DFT results

missing O atom with 2 H atoms added, near the boundary of amorphous Al2O3 on amorphous In3GaZn2O8, 0.4 Å into the a-Al2O3 from interface 2 / TASK (remark: one site in one model; the passivant doesn't stay bonded at the defect; the defect moves or rebonds away from this site; includes a wider rearrangement of the stack; its depth differs with its charge; the same calculation in HSE06 missed its lab check) / +4/+2 CTL referenced to the VBM of amorphous In3GaZn2O8 1.22 eV
S-decorated O vacancy near the interface of amorphous HfO2 on amorphous In3GaZn2O8, 0.1 Å into the a-HfO2 from interface 1 / HISS (remark: one site in one model; a metastable level in HSE06; the same calculation in HSE06 missed its lab check) / +1/0 CTL referenced to the VBM of amorphous In3GaZn2O8 1.31 eV